Calculated properties

Task: estimate the DFT (r2SCAN) result for an In atom (with a share of the trapped electrons; neighbours O at 2.12, 2.18, 2.26 and 2.45 Å; nearest metal Ga at 3.10 Å; 1.76 Å from the defect) at an O vacancy (charge 0; the missing O was bonded to 2 In and 1 Ga; nearest metals In at 1.5 Å, In at 1.8 Å, Ga at 2.2 Å, In at 3.6 Å and Ga at 3.7 Å) in amorphous indium gallium zinc oxide with an atomic ratio of In:Ga:Zn = 3:2:1 (remark: a learned potential made the glass; the structure isn't a minimum in HSE06).
Answer: change in s-orbital occupation in the atomic sphere relative to the same atom in the defect-free structure 0.13

Q: What does DFT (r2SCAN) give for a Ga atom (with a share of the trapped electrons; neighbours O at 1.88, 1.88, 2.08 and 2.14 Å; nearest metal In at 2.71 Å; 1.79 Å from the defect) at an O vacancy with one H 2.3 Å away (charge -1; as H on metal; the missing O was bonded to 3 In and 1 Ga; the metals nearest to the vacant site are Ga at 1.8 Å, In at 2.1 Å, In at 2.3 Å, In at 2.7 Å and Zn at 3.0 Å) in amorphous indium gallium zinc oxide with an atomic ratio of In:Ga:Zn = 3:1:2 (remark: a learned potential made the glass; the structure isn't a minimum in HSE06; it may ionize in a larger cell; metals trap two of the electrons, and in HSE06 such forms are almost never as stable as charge +1)?
A: The change in s-orbital occupation in the atomic sphere relative to the same atom in the defect-free structure is 0.08.

Q: What does DFT (r2SCAN) give for a Ga atom (with a share of the trapped electrons; neighbours O at 1.90, 1.91 and 1.94 Å; nearest metal Zn at 2.44 Å; 2.34 Å from the defect) at interstitial H (charge -1; as a hydroxyl; nearest metals Ga at 2.3 Å, Ga at 2.5 Å, Ga at 2.5 Å, Zn at 3.0 Å and Zn at 3.5 Å) in amorphous Ga-Zn oxide (Ga:Zn = 1:2) (remark: a learned potential made the glass; metals trap two of the electrons, and in HSE06 such forms are almost never as stable as charge +1)?
A: The change in s-orbital occupation in the atomic sphere relative to the same atom in the defect-free structure is 0.13.

Q: What does DFT (r2SCAN) give for an In atom (with a share of the trapped electrons; neighbours O at 2.10, 2.25, 2.25, 2.44 and 2.44 Å; nearest metal In at 2.78 Å; 3.85 Å from the defect) at interstitial H (charge -1; as a hydroxyl; nearest metals In at 2.7 Å, In at 2.7 Å, In at 2.9 Å, In at 3.3 Å and In at 3.3 Å) in In-Zn-O in the amorphous phase (In:Zn at. ratio 5:1) (remark: a learned potential made the glass; metals trap two of the electrons, and in HSE06 such forms are almost never as stable as charge +1; includes a lasting rearrangement of the glass)?
A: The change in s-orbital occupation in the atomic sphere relative to the same atom in the defect-free structure is 0.10.

Q: What does DFT (r2SCAN) give for a Ga atom (with a share of the trapped electrons; neighbours O at 1.88, 1.90 and 1.95 Å; nearest metal In at 2.63 Å; 1.7 Å from the defect) at an O vacancy (charge 0; the missing O was bonded to 1 In, 2 Ga and 1 Zn; nearest metals In at 1.6 Å, Ga at 1.7 Å, Ga at 2.3 Å, Zn at 2.8 Å and Ga at 3.4 Å) in amorphous indium gallium zinc oxide with an atomic ratio of In:Ga:Zn = 2:3:1 (remark: a learned potential made the glass)?
A: The change in s-orbital occupation in the atomic sphere relative to the same atom in the defect-free structure is 0.07.

Q: What does DFT (r2SCAN) give for an In atom (with a share of the trapped electrons; neighbours O at 2.19 and 2.26 Å; nearest metal Zn at 2.93 Å; 2.32 Å from the defect) at an O vacancy holding one H (charge -1; as H on metal; the missing O was bonded to 1 In and 2 Zn; nearest metals Zn at 1.7 Å, Zn at 1.9 Å, In at 2.3 Å, Ga at 3.3 Å and Ga at 3.7 Å) in amorphous indium gallium zinc oxide with an atomic ratio of In:Ga:Zn = 1:2:1 (remark: a learned potential made the glass; metals trap two of the electrons, and in HSE06 such forms are almost never as stable as charge +1)?
A: The change in s-orbital occupation in the atomic sphere relative to the same atom in the defect-free structure is 0.39.

Q: What does DFT (r2SCAN) give for an In atom (with a share of the trapped electrons; neighbours O at 2.10, 2.20, 2.25 and 2.63 Å; nearest metal In at 2.83 Å; 4.36 Å from the defect) at interstitial H (charge -1; as a hydroxyl; nearest metals Zn at 2.5 Å, Zn at 2.6 Å, In at 2.8 Å, Ga at 2.9 Å and Zn at 3.1 Å) in a-InGaZnO<sub>4</sub> at a low density of 5.24 g/cm³ (remark: a learned potential made the glass; the structure isn't a minimum in HSE06; metals trap two of the electrons, and in HSE06 such forms are almost never as stable as charge +1)?
A: The change in s-orbital occupation in the atomic sphere relative to the same atom in the defect-free structure is 0.20.

Task: estimate the DFT (r2SCAN) result for an In atom (with a share of the trapped electrons; neighbours O at 2.17, 2.17, 2.25 and 2.33 Å; nearest metal In at 2.91 Å; 2.66 Å from the defect) at an O vacancy holding one H (charge -1; as H on metal; the missing O was bonded to 3 In and 1 Ga; nearest metals In at 1.9 Å, In at 2.0 Å, Ga at 2.1 Å, In at 2.7 Å and Ga at 3.7 Å) in amorphous In-Ga oxide (In:Ga = 3:1) (remark: a learned potential made the glass; it may ionize in a larger cell; metals trap two of the electrons, and in HSE06 such forms are almost never as stable as charge +1).
Answer: change in s-orbital occupation in the atomic sphere relative to the same atom in the defect-free structure 0.12

Q: What does DFT (r2SCAN) give for an In atom (with a share of the trapped electrons; neighbours O at 2.23, 2.27, 2.29 and 2.31 Å; nearest metal Zn at 2.93 Å; 1.93 Å from the defect) at an O vacancy with one H 2.3 Å away (charge -1; as H on metal; the missing O was bonded to 1 In and 3 Zn; the metals nearest to the vacant site are In at 1.9 Å, Zn at 2.0 Å, Zn at 2.2 Å, Zn at 2.2 Å and In at 3.0 Å) in In-Zn-O in the amorphous phase (In:Zn at. ratio 1:1) (remark: a learned potential made the glass; it may ionize in a larger cell; metals trap two of the electrons, and in HSE06 such forms are almost never as stable as charge +1)?
A: The change in s-orbital occupation in the atomic sphere relative to the same atom in the defect-free structure is 0.16.

Q: What does DFT (r2SCAN) give for a Ga atom (with a share of the trapped electrons; neighbours O at 1.82, 1.87 and 1.99 Å; nearest metal Zn at 2.62 Å; 1.5 Å from the defect) at an O vacancy with one H 2.2 Å away (charge -1; as H on metal; the missing O was bonded to 1 Ga and 3 Zn; the metals nearest to the vacant site are Ga at 1.5 Å, Zn at 1.7 Å, Zn at 1.8 Å, Zn at 2.0 Å and Ga at 3.3 Å) in amorphous Ga-Zn oxide (Ga:Zn = 1:1) (remark: a learned potential made the glass; metals trap two of the electrons)?
A: The change in s-orbital occupation in the atomic sphere relative to the same atom in the defect-free structure is 0.09.

Q: What does DFT (r2SCAN) give for an In atom (with a share of the trapped electrons; neighbours O at 2.17, 2.18, 2.19 and 2.30 Å; nearest metal In at 2.87 Å; 2.07 Å from the defect) at an O vacancy holding one H (charge -1; as H on metal; the missing O was bonded to 4 In; nearest metals In at 2.0 Å, In at 2.1 Å, In at 2.3 Å, In at 2.4 Å and In at 3.8 Å) in In-Ga-O in the amorphous phase (In:Ga at. ratio 1:1) (remark: a learned potential made the glass; it may ionize in a larger cell; metals trap two of the electrons, and in HSE06 such forms are almost never as stable as charge +1)?
A: The change in s-orbital occupation in the atomic sphere relative to the same atom in the defect-free structure is 0.12.

Task: estimate the DFT (r2SCAN) result for a Ga atom (with a share of the trapped electrons; neighbours O at 1.95, 1.97 and 1.98 Å; nearest metal Ga at 2.47 Å; 2.58 Å from the defect) at interstitial H (charge -1; as a hydroxyl; nearest metals Ga at 2.4 Å, Ga at 2.4 Å, Ga at 2.6 Å, Ga at 2.6 Å and Ga at 2.6 Å) in Ga<sub>2</sub>O<sub>3</sub> with an amorphous structure (remark: a learned potential made the glass; metals trap two of the electrons; includes a lasting rearrangement of the glass).
Answer: change in s-orbital occupation in the atomic sphere relative to the same atom in the defect-free structure 0.12